First-principles data

We ran PBEsol on HSE06 geometries on Pd_Si in zinc-blende SiGe (an ordered alloy, charge -1, spin 1/2, about C1 symmetry, nucleus: Ge with 4 Si at 2.40 Å, 5.96 Å from the atom with the most spin) (remark: not the lowest state that a search found; the ground state is unsure; sensitive to the k-mesh; the isotropic part lacks core polarization) and found that its isotropic component of the germanium-73 hyperfine tensor is -18.5 MHz and its ⁷³Ge axial hyperfine parameter b (defined by A∥ = a + 2b) is -0.81 MHz.
We ran HISS on an As dangling bond (backed by one Al, one Ga and one In) with added NH2 near the interface of Al2O3 on As-terminated In0.5Ga0.5As(001) (1.1 Å into the In0.5Ga0.5As from interface 1, the upper As-terminated (001) face of In0.5Ga0.5As against Al2O3) (remark: one site in one model; the site was built around H, so may be tight; a lower structure may be missing; the passivant also bonds to other atoms; not checked against measurements) and found that its E_B vs. free NH2 radical, positive if bound, constant charge 0 is 2.84 eV, its E_b (positive = bound) vs. free NH2 radical, E_F = E_VBM of In0.5Ga0.5As is 2.16 eV, its binding energy relative to an isolated NH2 radical (positive if bound), E_F at the middle of the In0.5Ga0.5As gap is 2.58 eV and its energy released on binding a free NH2 radical, E_F at the CBM of In0.5Ga0.5As is 2.77 eV.
When a Ga atom (bonded to 4 O; 3.56 Å from the defect) at interstitial H (charge -1; as H on metal; nearest metals Ga at 1.5 Å, In at 2.7 Å, Ga at 2.8 Å, Ga at 3.5 Å and Ga at 3.6 Å) in amorphous In-Ga oxide (In:Ga = 1:2) is calculated with LAK on r²SCAN geometries (remark: such values missed their lab check; a learned potential made the glass; usually not the lowest form at this charge; includes a lasting rearrangement of the glass), the quadrupole interaction constant C_Q of the ⁷¹Ga nucleus is 18.6 MHz.
We ran HSE06 on r²SCAN geometries on an O atom (bonded to 1 In and 2 Ga; 2.43 Å from the defect) at an O vacancy holding two H (charge +2; as one H on metal and a hydroxyl; the missing O was bonded to 2 Ga and 1 Zn; nearest metals Ga at 1.9 Å, Ga at 2.2 Å, Zn at 2.6 Å, Ga at 3.0 Å and Ga at 3.6 Å) in amorphous 1:4:1 indium-gallium-zinc oxide (remark: such values missed their lab check; a learned potential made the glass) and found that its C_Q (e²qQ/h) of ¹⁷O is 5.05 MHz.
We ran LAK ΔSCF on r²SCAN geometries on an In atom (with a share of the trapped electrons; neighbours O at 2.10, 2.17, 2.24, 2.37 and 2.49 Å; nearest metal In at 3.07 Å; 1.82 Å from the defect) at an O vacancy with one H 2.2 Å away (charge -1; as H on metal; the missing O was bonded to 2 In and 1 Zn; the metals nearest to the vacant site are In at 1.6 Å, In at 1.8 Å, Zn at 2.3 Å, In at 3.2 Å and In at 3.3 Å) in amorphous In-Zn oxide (In:Zn = 1:1) (remark: not checked against measurements; a learned potential made the glass; the structure isn't a minimum in HSE06; it may ionize in a larger cell; metals trap two of the electrons, and in HSE06 such forms are almost never as stable as charge +1; without the cell's charged background, about 0.2 eV higher per unit of positive charge) and found that its E_B(In 3d) − ⟨E_B(In 3d, defect-free film)⟩ is -0.03 eV.
When Ca_Al-Si_Al in corundum (Al2O3) (charge +2, spin 1, about C1 symmetry, nucleus: O with 4 Al at 1.87 to 2.20 Å and 1 O at 2.15 Å, with the most spin) is calculated with hybrid DFT (HSE06), the site-projected net spin of p character (PAW sphere) is 0.460 electrons.
When Mo_Al in 2H-AlN (net spin 4 μB at charge -1 and 5 μB at charge -2) is calculated with DFT (r2SCAN), the ΔQ (-1/-2) is 3.50 amu^½ Å and the largest shift in atomic position between the relaxed -1 and -2 charge states is 0.31 Å.
We ran PBEsol ΔSCF on r²SCAN+rVV10 geometries on a C atom (bonded to 3 H and C; one of 4 alike) of intact adsorbed Zr(NEtMe)4 on clean (010) face of orthorhombic NiSi (Pnma, shortest axis b) (coverage 0.44 per nm²) (remark: its lab check passed, but had no case like this; the thin slab distorts; the surface is metastable, as it has a lower form; partly dissociated, with a bond stretched by over 18%) and found that its BE(C 1s) relative to the Fermi edge with single-line experimental calibration is 284.59 eV.
When the gas-phase dissociative ionization e⁻ + GaBr3(NHMe2) → GaBr2(NHMe2)⁺ + Br + 2 e⁻ is calculated with CCSD(T)//ωB97X-D3(BJ) (remark: not checked against measurements), the 0 K thermochemical threshold energy is 10.15 eV.
When near-interface O interstitial in HfO2/Ge(001) (1.1 Å into the Ge from interface 1, the upper (001) face of Ge against HfO2, bonded to 2 Ge at charge +2, bonded to 1 Ge + 1 Hf at charge -2) is calculated with hybrid DFT (HSE06) (remark: one site in one model), the total spin moment in charge state +2 is 0.00 Bohr magnetons, the d(O–Ge), shortest bond of the O atom, q = +2 is 1.774 Å and the IAO charge of the O atom, charge state +2 is -0.80 e.
We ran HSE06 on r²SCAN geometries on an extra Zn atom in amorphous GeO2 (Fermi level at mid-gap) (remark: not checked against measurements; a learned potential made the glass) and found that its most stable charge state is 2 e.
When Ge–Ge bond oxidation in GeH2(GeH3)-GeH3 (a germanium cluster model) by Br2 in aqueous solution (3 further explicit waters, etchant at 1 mol/L, one-step oxidation) is calculated with PBE0-D3(BJ)/SMD//B3LYP-D4 (remark: this method missed its lab check), the ΔG(separated reactants → reactant complex) at 25 °C is 26.6 kJ mol⁻¹, the free-energy barrier relative to infinitely separated reactants, 2 Ge-Br bonds form, Ge-Ge breaks, Br-Br breaks, 25 °C is 69.9 kJ mol⁻¹ and the product-complex free energy at 25 °C, referenced to the free reactants is -186.2 kJ mol⁻¹.
We ran RPBE//rev-vdW-DF2 on Al(CH3)2 adsorbed on Al-terminated RuAl(100) precovered with 2.5 Me-amd per nm² (1.61 nm² cell, Me-amd: N,N'-dimethylacetamidinate) (remark: the same calculation in rev-vdW-DF2 missed its lab check on clean surfaces; the clean surface's cell may differ in width) and found that its E_ads − E_ads(clean surface), positive if weaker is 1.08 eV.
We ran DFT (r2SCAN) on W diffusion by exchange with a vacancy in orthorhombic rhodium silicide (RhSi) (#62) (on Rh's site, paired with a vacancy of Rh, axes b < a < c) (remark: this method missed its lab check; an upper bound) and found that its E_a for diffusion at constant c_v is 2.60 eV.
We ran rev-vdW-DF2//r²SCAN+rVV10 on the removal of one surface atom as Ir(g) on initially unpassivated iridium (100) surface with nitrogen adsorbed to an areal density of 6.8 atoms/nm² (1.18 nm² cell) (remark: not checked against measurements; an upper bound) and found that its minimum removal energy over the sites sampled, any ligands coming from the surface is 8.29 eV.
When F occupying the oxygen site in amorphous 2:1:2 In-Ga-Zn oxide (at an O site originally bonded to Ga at 1.82 Å, Ga at 1.85 Å, Zn at 1.98 Å) is calculated with DD-PBE0 (remark: a learned potential made the glass; not checked against measurements; one site in one model), the Fermi level, counted upwards from the conduction band minimum, at which the ion takes two electrons and parts into a neutral O vacancy and a distant ion (charge +1) is 0.47 eV.
When the band of the rock of CH3 bonded to C (mixed with the C-C stretch of CH3 bonded to C; the 3rd highest in wavenumber of 5 such; 5 modes per cell) at the reacting site after the step Si-H* + Mo(NtBu)2(NMe2)2 → Si-Mo(NtBu)2(NMe2)* + HNMe2 on Si(100)-(2×1) with the dangling bond of each dimer atom saturated by H (1.2 nm² cell) is calculated with rev-vdW-DF2 (remark: the product may have lower forms), the harmonic vibrational frequency (intensity-weighted average) is 907 cm-1.
We ran ωB97M-V//ωB97X-D3(BJ) on an intermediate of the gas-phase ligand exchange NbBr5 + BCl3 → NbBr4Cl + BBrCl2 (singlet, with both the old and the new bonds) (remark: not checked against measurements) and found that its ΔH_298 with respect to the isolated reactants is 4.5 kJ mol⁻¹.
When Ge_Y-Ge_Y in cubic Y2O3 (#206) (charge +1, spin 1/2, on the Y site with 6 O at a mean 2.28 Å and the Y site with 6 O at a mean 2.28 Å, about C1 symmetry, nucleus: O with 1 Ge at 1.85 Å and 3 Y at 2.36 to 2.47 Å, 1.85 Å from the atom with the most spin) is calculated with r²SCAN on HSE06 geometries (remark: this charge is never the stable one; in a test radical the isotropic part was over 25% off the all-electron value), the isotropic ¹⁷O hyperfine constant A_iso is -32.9 MHz and the ¹⁷O anisotropic HFCC A_aniso (A∥ = A_iso + 2A_aniso) is -9.77 MHz.
We ran harmonic transition-state theory on RPBE//rev-vdW-DF2 on the reaction Ru(EtCp)(dmpd)* → Ru(CH3C(CH2)CHC(CH2)CH2)(EtCp)* + H* on Ru(10-15) precovered with 1.2 (EtCp) per nm² (1.69 nm² cell, dmpd: 2,4-dimethylpentadienyl) (remark: may be too fast, as any rise to the separated fragments isn't counted) and found that its log10(k_f/s⁻¹) at 200 °C is 4.5, its log10(k_f/s⁻¹) at 300 °C is 5.9, its log10(k_f/s⁻¹) at 400 °C is 7.0 and its log10 of the reactive sticking probability at 300 °C, assuming no blocking by the layer is -5.6.
We ran DFT (r2SCAN) on H_i near the Al2O3/Al0.25Ga0.75N(0001) interface (2.1 Å into the amorphous Al2O3 from interface 2, the N face, (000-1), of Al0.25Ga0.75N against Al2O3, bonded to 1 O at charge +1, bonded to 2 Al at charge -1) (remark: one site in one model; its depth differs with its charge; the same calculation in HSE06 missed its lab check) and found that its energy of the +1/-1 transition level relative to the valence-band edge of Al0.25Ga0.75N is 2.17 eV.
We ran DFT (r2SCAN) on a Ga atom (with a share of the trapped electrons; neighbours O at 1.88, 1.90 and 1.91 Å; nearest metal Ga at 2.41 Å; 4.21 Å from the defect) at interstitial H (charge -1; as a hydroxyl; nearest metals Zn at 2.2 Å, Zn at 2.5 Å, Ga at 2.7 Å, Ga at 2.8 Å and Ga at 3.0 Å) in amorphous Ga-Zn mixed oxide with a molar Ga-to-Zn ratio of 1:1 (remark: a learned potential made the glass; metals trap two of the electrons) and found that its defect-induced increase in the s-electron population of the atom's sphere is 0.10.
We ran harmonic transition-state theory on optB88-vdW//rev-vdW-DF2 on the reaction Al(MeCp)Cl* → AlCl* + (MeCp)* on Al-terminated D023-ZrAl3(110) (remark: the same calculation in rev-vdW-DF2 missed its lab check on barriers) and found that its log10(k_f/s⁻¹) at 200 °C is 8.2, its log10(k_f/s⁻¹) at 300 °C is 9.0, its log10(k_f/s⁻¹) at 400 °C is 9.5 and its log10(k_rev/s⁻¹) at 300 °C, per site at unit coverages is 10.3.
We ran hybrid DFT (HSE06) on Si_As in cubic gallium aluminum arsenide (Ga7AlAs8) (#216) (an ordered alloy, on the 16e site with 4 Ga neighbours at a mean 2.46 Å, with the pure elements as reservoirs) (remark: not checked against measurements) and found that its midgap formation energy is 1.28 eV, its favored charge state for the Fermi level at the gap center is -1 e, its formation energy in the 0 charge state with the Fermi level at the valence band maximum is 1.90 eV and its formation energy in the -1 charge state with the Fermi level at the valence band maximum is 2.03 eV.
When iPr-amd ligand loss from adsorbed Al(iPr-amd)(C2H5), giving Al(C2H5)* + iPr-amd* on Al-terminated Ni2Al3(10-11) (iPr-amd: N,N'-diisopropylacetamidinate) is calculated with rev-vdW-DF2 (remark: this method missed its lab check), the activation energy (E_a) relative to the adsorbed reactant state is 1.09 eV.
When the transition state of the gas-phase protolysis GeH2(NH2)2 + NH3 → GeH(NH2)3 + H2 (singlet path) is calculated with ωB97X-D3(BJ), the imag. freq. (abs. value) is 1329 cm-1 and the sum of Hirshfeld charges on the atoms of the first reactant is -0.15 e.
When an H atom (neighbours Ga at 1.59 Å (which has 3 O), Zn at 1.92 Å (3 O); nearest O at 2.46 and 2.69 Å) at an O vacancy holding one H (charge +1; as H on metal; the missing O was bonded to 2 Ga and 1 Zn; nearest metals Ga at 1.9 Å, Zn at 2.0 Å, Ga at 2.5 Å, Ga at 2.5 Å and Zn at 3.5 Å) in amorphous Ga-Zn mixed oxide with a molar Ga-to-Zn ratio of 2:1 is calculated with DFT (r2SCAN) (remark: such values missed their lab check, which had only other elements; a learned potential made the glass; includes a lasting rearrangement of the glass), the C_Q (e²qQ/h) of ²H is 0.071 MHz and the asymmetry parameter η of the electric field gradient tensor is 0.22.
When S on N's site next to a vacancy of Ga in wurtzite GaN (P63mc) (charge +1, spin 3/2, about C3v symmetry, nucleus: N with 3 Ga at 1.93 to 1.94 Å, with the most spin, mean of 3 alike) is calculated with hybrid DFT (HSE06) (remark: the ground state is unsure), the site-projected net spin of p character (PAW sphere) is 0.546 electrons.
When a 4-atom zinc nucleus on the graphene surface (lowest form found, unreacted with the surface) is calculated with rev-vdW-DF2 (remark: the same calculation in r2SCAN+rVV10 missed its lab check), the E_b/n relative to isolated adatoms (positive = attractive) is 0.14 eV, the E_(N−1) + E_1 − E_N (adsorbed clusters and isolated adatom) is 0.37 eV, the formation energy per atom with respect to bulk metal is 0.84 eV, the average binding energy per atom of the supported cluster, free-atom reference (positive = bound) is 0.27 eV and the binding energy relative to separate adsorbed clusters of 2 and 2 atoms (positive if bound) is 0.50 eV.
When Pd_Zr in m-ZrO2 (charge -1, spin 1/2, about C1 symmetry, nucleus: Pd with 6 O at 1.97 to 2.25 Å, part of the defect and with the most spin) is calculated with PBEsol on HSE06 geometries (remark: transition-metal guests' couplings missed their lab check; the orbital term is left out, and may be large), the dipolar ¹⁰⁵Pd hyperfine coupling constant T (A∥ = A_iso + 2T) is -34.1 MHz.
When an O atom (neighbours Zn at 1.93 Å (which has 4 O), Zn at 2.03 Å (3 O), Zn at 2.03 Å (4 O), Zn at 2.08 Å (5 O); 3.26 Å from the defect) at an O vacancy holding one H (charge -1; as H on metal; the missing O was bonded to 1 In, 1 Ga and 2 Zn; nearest metals Zn at 1.6 Å, Zn at 1.8 Å, Ga at 2.2 Å, In at 2.3 Å and Zn at 2.6 Å) in amorphous In-Ga-Zn oxide (In:Ga:Zn = 1:3:6) is calculated with LAK on r²SCAN geometries (remark: such values missed their lab check; a learned potential made the glass; it may ionize in a larger cell; metals trap two of the electrons, and in HSE06 such forms are almost never as stable as charge +1), the C_Q (e²qQ/h) of ¹⁷O is 3.09 MHz and the asymmetry parameter η of the electric field gradient tensor is 0.53.
We ran rev-vdW-DF2 on an ordered monolayer of the carboxylic acid C12H25NO2 (R-COOH → RCOO* + H*, R = 11-aminoundecyl, H* on a surface anion) on unmodified HfO2(-111) in the monoclinic phase (4.58 molecules per nm², 2 per cell) and found that its number of gauche defects in the chains is 0 per cell, its mean molecule–substrate bond count is 1.5 per molecule and its average O–Hf bond length (molecule–surface) is 2.18 Å.